{"formula": "a 5-atom Fe cluster on α-cristobalite SiO2(101) with 2.4 OSiMe3 and 2.4 OH per nm²", "case": "lowest form found, unreacted with the surface", "xc": "DFT (PBEsol)", "remark": "the same calculation in r2SCAN+rVV10 missed its lab check; may include a change of the surface itself; an atom lies within the surface; includes the cost of raising sunken adatoms to the surface; rests on an intact structure that is metastable against reacting with the surface", "energy gain per atom on clustering of isolated adatoms (positive if clustering is favourable) [eV]": 2.45, "adatom detachment energy (one atom, final state an isolated adatom) [eV]": 2.78}
{"formula": "decomposition of surface-bound CH3CH2I to surface-bound CH3CHI and H on Ru(0001) with 9.8 coadsorbed CO per nm²", "case": "supercell area of 1.02 nm²", "xc": "rev-vdW-DF2", "remark": "this method missed its lab check on clean surfaces' barriers; any barrier to entering the layer is left out; further bonds break past the saddle", "transition-state energy referenced to the vapour-phase reactant [eV]": -0.20}
{"formula": "the reaction MoO2Br2* → MoOBr2* + O* on Si-terminated Mo3Si(110) precovered with 3.7 N(CH3)2 per nm²", "case": "1.35 nm² cell", "xc": "rev-vdW-DF2", "remark": "the layer rearranges into a higher form than its reference, and a lower one may exist; the search may have missed a lower arrangement of the layer", "transition-state Mo–O bond length for the bond being broken [Å]": 2.64, "modulus of the imaginary harmonic frequency of the transition structure on a rigid slab [1/cm]": 188, "net Bader charge of the adsorbate at the transition state [e]": -2.82, "zero-point energy correction to the forward activation energy [eV]": -0.02}
{"formula": "RuAl", "sg": "Pm-3m, #221", "case": "Sn randomly substituted for Al, 25.0 defects per 100 lattice sites, i.e. 50% of the Al sublattice", "xc": "DFT (PBEsol)", "root-mean-square displacement of atoms from their ideal lattice positions [Å]": 0.06, "greatest principal strain in any simulation cell with respect to the perfect crystal of equal volume, uncertain by ≤2 points [%]": 0.2}
{"formula": "Pt monomer at a close-packed step on Ag(100)", "xc": "r2SCAN+rVV10", "remark": "this method missed its lab check on metal adatoms; one such structure, met by chance", "adsorption energy from the isolated gas-phase atom, surface-incorporated or rearranged configuration [eV]": -5.583}
{"formula": "thermal ALD of NiAl on its own Al-terminated (100) surface, Ni(CH2CHCH2)Cp then Al(CH3)2Cl then H2", "case": "doses: 10 Pa for 2 s then 100 Pa for 10 s then 100 Pa for 10 s, with 5 s purges", "xc": "a mean-field microkinetic model on RPBE//rev-vdW-DF2 (worse than guessing on published processes)", "remark": "this model missed its lab check; growth from the precursor alone may be false; the precursor already loosens a ligand as it lands; the model has no sink for the precursor's carbon, so any that stays limits growth; saturation is unsure, as dense layers rebuild the surface; no growth of NiAl, with solid C favoured; that may be false, as this functional puts deposition too far uphill; the co-reactant alone keeps depositing its own metal", "net growth per cycle of aluminum at a deposition temperature of 300 °C [atoms/nm²]": 0.24, "net growth per cycle of nickel at a deposition temperature of 300 °C [atoms/nm²]": 0.077}
{"formula": "indium gallium oxide (amorphous, 1 In per 2 Ga)", "case": "Ga atom (bonded to 5 O; to 4 O without the defect; 2.37 Å from the defect) at an O vacancy (charge +2; the missing O was bonded to 1 In and 2 Ga; nearest metals In at 2.1 Å, Ga at 2.2 Å, Ga at 2.4 Å, Ga at 3.0 Å and Ga at 3.7 Å)", "xc": "HSE06 on r2SCAN geometries", "remark": "such values missed their lab check; a learned potential made the glass; includes a lasting rearrangement of the glass; the sign means little, as η is near 1", "gallium-71 quadrupolar coupling C_Q [MHz]": 26.8}
{"formula": "amorphous InGaZnO4 (cooled at 3 K/ps)", "case": "mean spectrum of 64 random O atoms, defect-free, 1 eV broadening, energy scale calibrated to ZnO's measured peak", "xc": "r2SCAN with half a core hole", "remark": "such values missed their lab check; a learned potential made the glass", "O K-edge onset energy (σ = 0.25 Mb) [eV]": 532.00, "centre of gravity of the oxygen K-edge X-ray absorption spectrum over 528–548 eV [eV]": 538.85, "O K-edge XAS peak position (1st of 2 peaks) [eV]": 535.3, "absorption peak position E_peak at the O K edge (peak 2 of 2) [eV]": 537.6}
{"formula": "Ni3Al", "sg": "Pm-3m", "case": "randomly placed Al vacancies, 12.0 per 100 lattice sites, or 48% of the Al sites, begun with parallel moments, atoms at rest, averaged over directions, two spin channels in parallel", "xc": "PBEsol + Kubo-Greenwood", "remark": "spin mixing could raise it; any ferromagnetism of this host is weak, and may not be real; the lattice partly rebuilt itself on relaxing; a cell changed shape, which a film might not allow", "ρ0 [μΩ cm]": 47.2, "specific residual resistivity of the defects ρ0/c [μΩ cm per % of sites]": 3.9}
{"formula": "adsorbate-free Al(111)", "case": "band of the skeletal bend at C bonded to O and Ru (mixed with the skeletal bend at Ru bonded to three Al and six C; symmetric Ru-C stretch of C bonded to O and Ru; the 2nd highest in wavenumber of 3 such; 2 modes per cell) at the reacting site after the step Ru(dmbd)(CO)3 → Ru(dmbd)(CO)2* + CO* (dmbd = 2,3-dimethylbutadiene), 1.1 nm² surface cell", "xc": "rev-vdW-DF2", "remark": "not checked against measurements; the product may have lower forms", "IR band intensity per simulation cell (electric field along the surface normal) [km/mol]": 14}
{"formula": "gas-phase protolysis WHCp2Cl + HCl → WCp2Cl2 + H2", "xc": "transition-state theory with Eckart tunneling on r2SCAN-D4//ωB97X-D3(BJ)", "remark": "the same calculation in ωB97M-V missed its lab check on rates", "log10 k at 100 °C (high-pressure limit, k in cm³ molecule⁻¹ s⁻¹)": -31.8, "log10 k at 200 °C (high-pressure limit, k in cm³ molecule⁻¹ s⁻¹)": -27.8, "log10 k at 300 °C (high-pressure limit, k in cm³ molecule⁻¹ s⁻¹)": -25.1, "log10 k at 400 °C (high-pressure limit, k in cm³ molecule⁻¹ s⁻¹)": -23.2}
{"formula": "decomposition of HCHO* into CH2* and O* over Ir(111) with MeCp preadsorbed at 1.9 × 10¹⁴ cm⁻²", "case": "supercell area of 1.61 nm²", "xc": "RPBE//rev-vdW-DF2", "remark": "not checked against measurements; an adsorbed state may be short-lived", "energy change of the surface reaction, each species adsorbed on its own [eV]": 0.01}
{"formula": "monoclinic HfO2", "sg": "P21/c, #14", "case": "(N(O)–Sr(Hf)) defect complex, charge-state-specific ground-state geometry", "xc": "HSE06 hybrid DFT", "remark": "not checked against measurements", "relaxation volume of the defect with charge +3, electron chemical potential at the VBM [Å3]": 14.1, "relaxation volume (charge state +3, electron reservoir at the CBM) [Å3]": 14.3, "strain derivative of the defect formation energy, dE_f/dε, for biaxial tension in the (001) plane, q = +3, EF at the VBM [meV/%]": -236, "formation energy strain slope, uniaxial tension ∥ [100], q = +3, EF − E_VBM = 0 [meV/%]": -40}
{"formula": "hydroxylated (0001) surface of α-Al2O3 with a bridging OH density of 15.3 nm⁻²", "case": "reaction O-H* + (O)2BCl* → (O)3B* + HCl (later ligand exchange; following O-H* + BCl3 → O-BCl2* + HCl and then O-H* + O-BCl2* → (O)2BCl* + HCl; the grafted B is bonded to two O and one OH of the surface), 1.37 nm² supercell", "xc": "transition-state theory on rev-vdW-DF2//r2SCAN+rVV10", "remark": "r2SCAN+rVV10 missed its lab check on barriers; the products lie above the transition state", "log10 of the rate coefficient for crossing the barrier, in s⁻¹, at 100 °C": 10.8, "log10 of the rate coefficient for crossing the barrier, in s⁻¹, at 200 °C": 11.2, "log10 of the rate coefficient for crossing the barrier, in s⁻¹, at 300 °C": 11.5, "log10 of the rate coefficient for crossing the barrier, in s⁻¹, at 400 °C": 11.7}
{"formula": "HfZrO4", "sg": "Pc", "case": "Co on Hf's site, polar orthorhombic phase, Hf and Zr in alternate (001) planes, charge 0, spin 5/2, about C1 symmetry, nucleus: O with 1 Co at 2.05 Å, 2 Zr at 2.13 to 2.25 Å and 1 Hf at 2.26 Å, 2.05 Å from the atom with the most spin", "xc": "r2SCAN on HSE06 geometries", "remark": "a lower, rearranged state exists", "oxygen-17 quadrupole coupling constant (QCC) [MHz]": -2.22, "Voronoi atomic spin population ρ [electrons]": 0.169}
{"formula": "Mo", "sg": "Im-3m, #229", "case": "substitutional-interstitial Mg-N pair (Mg on the Mo site), 108-site supercell, pair separation 2.25 Å, 4 common host neighbors, N coordinated by 5 Mo", "xc": "r2SCAN meta-GGA", "remark": "not checked against measurements; the interaction reaches far, so further shells and periodic images may matter", "binding energy (positive for attraction) [eV]": 0.464}
{"formula": "gadolinium-doped Hf0.25Zr0.75O2 in the polar Pca2_1 phase, Gd on 6.25% of cation sites with compensating V_O on 1.56% of O sites", "case": "stress-free boundary conditions, one quasirandom Zr23Hf7Gd2O63 simulation cell, whole-cell polarization switching that swaps polar and spacer layers", "xc": "r2SCAN meta-GGA", "remark": "the same calculation in r2SCAN+rVV10 missed its lab check; real films switch at far lower fields", "intrinsic coercive field for forward switching, from the steepest slope of the energy path [MV/cm]": 8.6, "Ec (intrinsic, max. path slope, backward) [MV/cm]": 6.2}
{"formula": "gallium zinc oxide (amorphous, 5 Ga per 1 Zn)", "case": "O atom (bonded to 1 Ga and 2 Zn; to 2 Ga and 1 Zn without the defect; 3.75 Å from the defect) at an O vacancy (charge +2; the missing O was bonded to 2 Ga and 1 Zn; nearest metals Ga at 2.1 Å, Ga at 2.5 Å, Zn at 2.6 Å, Ga at 2.9 Å and Ga at 3.3 Å)", "xc": "r2SCAN meta-GGA", "remark": "such values missed their lab check; a learned potential made the glass; includes a lasting rearrangement of the glass; the sign means little, as η is near 1", "¹⁷O QCC (C_Q) [MHz]": 4.49, "asymmetry ηQ of the quadrupole coupling tensor": 0.94}
{"formula": "water-induced Si–Br bond scission in the Si(SiH3)3–Br cluster model of post-halogen-etch Si in aqueous media", "case": "associative route in pure H₂O, 4 explicit waters in addition to the reactants", "xc": "LC-ωPBE-D3(BJ)/SMD//B3LYP-D4", "remark": "this method missed its lab check; the change with temperature is unreliable; rough, as its top isn't a saddle", "per-bond log10 TST rate (rate in s⁻¹) in water alone at T = 80 °C": 6.3, "per-bond log10 TST rate (rate in s⁻¹) in water alone at T = 160 °C": 6.1}
{"formula": "a 6-atom Co cluster on monolayer MoTe2", "case": "lowest form found, unreacted with the surface", "xc": "DFT (PBEsol)", "remark": "the same calculation in r2SCAN+rVV10 missed its lab check; an atom lies within the surface; a larger cell may hold a lower, longer shape; rests on an intact structure that is metastable against reacting with the surface", "per-atom energy with the bulk metal as zero [eV]": 1.92, "Eb/n relative to isolated gas-phase atoms (positive = bound) [eV]": 3.90}
{"formula": "AlN(0001) surface with hydrogen adatoms", "case": "reaction Ga(C2H5)3(g) + H* → Ga(C2H5)2* + C2H6(g) (exchange with a surface group; the molecule's C atom bonds to the surface group's H atom, and the rest of the molecule stays on the surface) at a surface Al atom, three out of four top-layer atoms carry H, 1.00 nm² simulation cell", "xc": "HSE06-D3(BJ)//r2SCAN+rVV10", "remark": "not checked against measurements; a higher saddle may lie on the way; a lower path may exist; the saddle covers only a later part of the step", "energy barrier measured from an intermediate [eV]": 2.16, "ETS relative to separated reactants [eV]": -1.17}
{"formula": "gas-phase oxidative addition Mo(EtCp)2 + SiH4 → MoH(EtCp)2(SiH3)", "xc": "transition-state theory with Eckart tunneling on PW6B95-D3(BJ)//ωB97X-D3(BJ)", "remark": "the same calculation in ωB97M-V missed its lab check on rates; spin-contaminated; needs a change of spin, so may be far slower; another path, which needs no crossing of spins, may set the rate; may be far slower at low pressure", "base-10 logarithm of the bimolecular rate constant in cm³ molecule⁻¹ s⁻¹ for the singlet path at 100 °C in the high-pressure limit": -17.9, "base-10 logarithm of the bimolecular rate constant in cm³ molecule⁻¹ s⁻¹ for the singlet path at 200 °C in the high-pressure limit": -16.9, "base-10 logarithm of the bimolecular rate constant in cm³ molecule⁻¹ s⁻¹ for the singlet path at 300 °C in the high-pressure limit": -16.3, "base-10 logarithm of the bimolecular rate constant in cm³ molecule⁻¹ s⁻¹ for the singlet path at 400 °C in the high-pressure limit": -15.8}
{"formula": "monoclinic ZrO2", "case": "(Cl(O)–H(i)) defect complex, charge -1, spin 1/2, on the O site with 3 Zr at a mean 2.09 Å, about C1 symmetry, nucleus: Zr with 6 O at 2.12 to 2.30 Å and 1 Cl at 2.47 Å, with the most spin", "xc": "r2SCAN on HSE06 geometries", "Voronoi atomic spin population ρ [electrons]": 0.379}
{"formula": "adsorbate-free Ta(110)", "case": "reaction WF5* → WF4* + F* (further dissociation; following WF6 → WF5* + F*; the grafted W is bonded to four Ta of the surface), 1.23 nm² supercell", "xc": "RPBE//r2SCAN+rVV10", "remark": "not checked against measurements; the starting surface has a lower form", "energy barrier of the reverse step [eV]": 1.34}